DFT results

B-Nb2O5 (C2/c), Cu on Nb's site by DD-RSH-CAM (remark: this charge state isn't settled) → Cu–O nearest-neighbour bond length for charge +4 1.92 Å, Δr(Cu) from the lattice site, q = +4 0.43 Å